crystal & symmetry & case & theory & remark & result \\
\hline
monoclinic zirconium oxide & No. 14 & Hf at the Zr position paired with Mg at the Zr position, spin-1/2 center with charge -1 and roughly C1 symmetry & hybrid DFT (HSE06) & this charge is never the stable one & net spin magnetization summed over all Hf sites -0.01 electrons; net spin magnetization summed over all Mg sites 0.00 electrons; net spin magnetization summed over all O sites 1.03 electrons; net spin magnetization summed over all Zr sites -0.02 electrons \\
the aqueous cleavage of the Si-Si bond of SiH3-SiH3 (a cluster model of silicon) by HF2⁻ & - & 4 further explicit waters, etchant at 1 mol/L, an alternative to the lowest path found, associative path & LC-ωPBE-D3(BJ)/SMD//B3LYP-D4 & this method missed its lab check & Gibbs free energy barrier at 25 °C (largest rise from the reactants or any preceding minimum) 108.4 kJ/mol \\
Sc-doped polar orthorhombic ZrO$_{2}$ (Pca2₁) with Sc on 12.5% of cation sites and charge-compensating vacancies on 3.12% of O sites & - & (111)-oriented film at 0% biaxial strain, single Zr$_{28}$Sc$_{4}$O$_{62}$ special quasirandom structure, lowest unconstrained polarization-switching path found for 32 formula units & HSE06 on r2SCAN+rVV10 geometries & the polar phase is strongly distorted & calculated E$_{g}$ (at the transition state) 5.35 eV \\
amorphous In-Ga-Zn oxide (In:Ga:Zn = 1:1:4) & - & O atom (neighbours Ga at 1.85 Å (which has 4 O), Zn at 1.89 Å (4 O), Zn at 1.92 Å (4 O)), defect-free, quenched sample 5, 1 eV broadening, energy scale calibrated to ZnO's measured peak & LAK with a full core hole on r2SCAN geometries & not checked against measurements; a learned potential made the glass & σ$_{peak}$ (O K-edge absorption, 1st of 3 peaks) 1.10 Mb; O K-edge XANES peak height (absolute cross section, 2nd of 3 peaks) 0.43 Mb; peak absorption cross section σ$_{peak}$ at the oxygen K edge (3rd peak out of 3) 0.46 Mb \\
bond-breaking step that turns adsorbed Hf(NH$_{2}$)F$_{2}$ into adsorbed Hf(NH$_{2}$)F plus fluorine adatom on Hf/N-terminated HfN(100) & - & - & RPBE//rev-vdW-DF2 & this method puts whole depositions too far uphill & reaction energy with each species adsorbed separately 0.20 eV \\
gaseous Pt(OH)2 & - & name: dihydroxoplatinum & binary-encounter-Bethe (BEB) theory on Hartree-Fock orbitals with an ωB97M-V threshold & not checked against measurements; its ionization threshold is unsure; a ground state's spin is unsure & total ionization cross section at an incident electron energy of 10 eV 0.00985 Å²; total ionization cross section at an incident electron energy of 12 eV 0.130 Å² \\
Ti_1 on Ag(100) & - & - & transition-state theory on r2SCAN+rVV10 & this method missed its lab check on barriers & jump rate per path along the easiest diffusion direction at 25 °C 1800 s⁻¹; jump rate per path along the easiest diffusion direction at 100 °C 140000 s⁻¹; jump rate per path along the easiest diffusion direction at 250 °C 2e+07 s⁻¹; jump rate per path along the easiest diffusion direction at 400 °C 3.2e+08 s⁻¹ \\
second transition state in the aqueous cleavage of the Si-Si bond of SiH(OH)2-SiH3 (a cluster model of silicon) by F⁻ with NH4⁺ & - & 3 further explicit waters, etchant at 1 mol/L, its parts already together, associative path; at this point: Si-Si breaks & B3LYP-D4/C-PCM & - & Si–Si_LG distance (LG: leaving group) 3.163 Å; imaginary-mode frequency ν$_{i}$ (magnitude) 130 cm^-1 \\
gallium zinc oxide (amorphous, 2 Ga per 1 Zn) & - & Ga atom (bonded to 4 O; 4.00 Å from the defect) at interstitial H (charge -1; as H on metal; nearest metals Zn at 1.6 Å, Ga at 1.9 Å, Ga at 2.9 Å, Ga at 2.9 Å and Ga at 3.0 Å) & DFT (r2SCAN) & not checked against measurements; a learned potential made the glass; usually not the lowest form at this charge; without the cell's charged background, about 0.2 eV higher per unit of positive charge; with the core hole its sign may differ & Ga 1s binding energy shift in the initial-state approximation, relative to the Ga mean in the pristine film -0.17 eV; Ga 1s binding energy shift in the initial-state approximation, relative to the same atom without the defect -0.51 eV \\
amorphous In-Ga oxide (In:Ga = 1:5) & - & O atom (bonded to 1 In and 2 Ga; 3.02 Å from the defect) at interstitial H (charge -1; as H on metal; nearest metals Ga at 1.5 Å, Ga at 2.7 Å, Ga at 2.8 Å, Ga at 2.9 Å and Ga at 3.1 Å) & HSE06 on r2SCAN geometries & such values missed their lab check; a learned potential made the glass; usually not the lowest form at this charge & electric quadrupole coupling constant C_Q of the O-17 nucleus 6.31 MHz \\
freestanding ($\bar{1}$11)-oriented monoclinic Hf$_{0.5}$Zr$_{0.5}$O$_{2}$ (P21/c) thin film with a thickness of 6 cation layers & - & Hf and Zr planes in alternation, 2×1 cell, bare slab, 2 Y substituted for Hf and 1 O vacancy per 88 Å² cell, dopants at mid-thickness & r2SCAN+rVV10 & not checked against measurements & dopant formation energy with bixbyite Y$_{2}$O$_{3}$ as source and monoclinic HfO$_{2}$ as sink 0.797 eV per Y; size of the change in the vacuum-level discontinuity caused by doping 0.18 eV \\
amorphous Zn2SiO4 & - & reaction Zn-O + H2 → Zn-H + H-O of one molecule with one Zn-O bond, at one 3.4 Å bond picked for a low transition state, with the attacked Zn bonded to 3 O, and the leaving O to 1 Si and 1 Zn at angles of 107° and 120° to the bond & PBE0-D3(BJ) on r2SCAN+rVV10 geometries & the same calculation in r2SCAN+rVV10 missed its lab check on reaction energies; a learned potential made the glass; other bonds change too; the search is unsure in glasses with a metal; reducing the cations instead may be far more favourable; the attacked bond doesn't fully break; counted from a lower form of the glass & energy of reaction from the separated gas molecule and glass, negative when energetically favored -0.23 eV \\
reaction Al(EtCp)* → Al* + (EtCp)* on Al-terminated NiAl(100) & - & - & RPBE//rev-vdW-DF2 & this method puts whole depositions too far uphill; an adsorbate's ring lies on the surface, and has nearly left its metal & reaction energy with each species adsorbed separately -1.26 eV \\
zirconium(IV) silicate (ZrSiO$_{4}$) & No. 141 & P at the O position & hybrid DFT (HSE06) & - & nearest-neighbour distance d$_{NN}$ of P (neighbour: O), charge +1 1.74 Å; displacement of P from the lattice site in charge state +1 0.74 Å; nearest-neighbour distance d$_{NN}$ of P (neighbour: Si), charge 0 2.04 Å; displacement of P from the lattice site in charge state 0 0.27 Å; nearest-neighbour distance d$_{NN}$ of P (neighbour: Si), charge -1 2.01 Å; displacement of P from the lattice site in charge state -1 0.47 Å \\
GaAs(110) clean surface & - & neutral Sn atom on Ga's site, in-plane supercell area 1.35 nm² & r2SCAN+rVV10 & this method missed its lab check & ΔE$_{seg}$ from layer 6 to the surface layer, negative when the atom prefers the surface layer -1.17 eV; E$_{seg}$(6→2), negative = favourable -0.45 eV; segregation energy from the sixth atomic layer to the third atomic layer, negative if favourable -0.28 eV; segregation energy to the 4th atomic layer from the 6th (negative = energetically favored) -0.18 eV \\
dissociation of adsorbed IrCl(CO)$_{3}$ to adsorbed IrCl(CO)$_{2}$ and CO on the Ir(111) surface with C$_{2}$H$_{5}$ preadsorbed at a coverage of 3.9 nm⁻² & - & slab cell with a surface area of 1.03 nm² & harmonic transition-state theory on r2SCAN+rVV10//rev-vdW-DF2 & the same calculation in rev-vdW-DF2 missed its lab check on clean surfaces' barriers; the layer rearranges into a higher form than its reference, and a lower one may exist; may be too fast, as any rise to the separated fragments isn't counted & log₁₀ of the reaction probability per gas-surface collision at 300 °C, without blocking by the layer 0.0 \\
reaction of adsorbed N$_{2}$H$_{4}$ with adsorbed I to give adsorbed NH$_{2}$NH and adsorbed HI on Mo(321) pre-covered with 5.4 I atoms per nm² & - & slab cell with a surface area of 1.11 nm² & RPBE//rev-vdW-DF2 & not checked against measurements; the layer rearranges into a higher form than its reference, and a lower one may exist & reaction energy with each species adsorbed separately 0.60 eV \\
N vacancy in the near-interface region of Si$_{3}$N$_{4}$ on polar-face GaN & - & depth 6.0 Å in the GaN, N-polar (000$\bar{1}$) face against Si$_{3}$N$_{4}$, interface 2 & hybrid DFT (HSE06) & one site in one model; a metastable level; this method missed its lab check & ε(+3/+2) − E$_{VBM}$, GaN 0.34 eV; ε(+2/+1) − E$_{VBM}$, GaN 0.30 eV \\
indium zinc oxide (amorphous, 1 In per 2 Zn) & - & O atom (neighbours Zn at 1.94 Å (which has 4 O), Zn at 1.97 Å (4 O), Zn at 2.00 Å (4 O), In at 2.24 Å (6 O)), pristine, quenched model 5, 1 eV broadening, energies calibrated against the measured ZnO peak & r2SCAN with half a core hole & such values missed their lab check; a learned potential made the glass & O K-edge XANES onset energy at σ = 0.25 Mb 531.87 eV; centroid energy of the O K-edge absorption spectrum between 528 and 548 eV 538.67 eV; O K-edge XANES peak energy (peak 1 of 2) 536.4 eV; O K-edge XAS peak position (peak 2 of 2) 540.6 eV \\
bare hexagonal La2O3(0001) & - & band of the rock of CH3 bonded to N (mixed with the N-C stretch of CH3 bonded to N; the highest in wavenumber of 4 such; one mode per cell) at the reacting site after the step SiMe3(NMe2) → SiMe3* + NMe2*, 1.2 nm² cell & r2SCAN+rVV10 & not checked against measurements; the product may have lower forms & IR intensity per cell with the field normal to the surface 7.7 km/mol \\
amorphous In-Ga oxide (In:Ga = 1:2) & - & In atom (bonded to 5 O; 3.99 Å from the defect) at an O vacancy holding one H (charge +1; as H on metal; the missing O was bonded to 3 Ga; nearest metals Ga at 1.6 Å, Ga at 2.8 Å, Ga at 2.9 Å, In at 3.1 Å and Ga at 3.5 Å) & DFT (r2SCAN) & such values missed their lab check, which had only other elements; a learned potential made the glass; the sign means little, as η is near 1 & indium-115 quadrupolar coupling C_Q 303 MHz; asymmetry parameter η of the electric field gradient tensor 0.93 \\
fluorinated monoclinic ZrO$_{2}$($\bar{1}$11) surface at a F coverage of 18.0 nm⁻² & - & reaction Zr* + 4 F* + 2 NH3(g) → Zr vacancy + ZrF2(NH2)2(g) + 2 HF(g) at a top Zr atom (originally bonded to 6 F; already out on the surface, 6.4 Å from its lattice site), reconstructed surface, 1.33 nm² cell & RPBE//r2SCAN+rVV10 & r2SCAN+rVV10 missed its lab check on which materials etch; the surface has many rebuilt forms, and lower ones may exist; the surface is metastable, as it has a lower form & overall reaction energy per atom removed 3.44 eV \\
bare Ta(110) & - & surface Ta atom (bonded to 10 Ta, and to Al of the adsorbate; level with the adsorbate-free surface's top heavy atom) beside reacted AlMe3 (split into C2H5Al (on Ta), H (on Ta) and CH3 (on Ta)), coverage 0.81 per nm² & RPBE ΔSCF on r2SCAN+rVV10 geometries & its lab check passed, but had no case like this; other products may be lower & Ta 4f7/2 binding energy (referenced to the Fermi level, calibrated to one measured line) 21.67 eV; XPS chemical shift of Ta 4f7/2 from the substrate component 0.10 eV \\
amorphous In-Ga-Zn oxide (In:Ga:Zn = 2:1:3) & - & Ga atom (with a share of the trapped electrons; neighbours O at 1.84, 1.92 and 1.95 Å; nearest metal In at 2.67 Å; 3.8 Å from the defect) at interstitial H (charge -1; as a hydroxyl; nearest metals In at 2.5 Å, In at 2.5 Å, Zn at 2.9 Å, In at 2.9 Å and Zn at 3.0 Å) & LAK ΔSCF on r2SCAN geometries & not checked against measurements; a learned potential made the glass; metals trap two of the electrons, and in HSE06 such forms are almost never as stable as charge +1; includes a lasting rearrangement of the glass; without the cell's charged background, about 0.2 eV higher per unit of positive charge & Ga 2p core-level shift (CLS) from the mean Ga binding energy in the pristine film -0.46 eV \\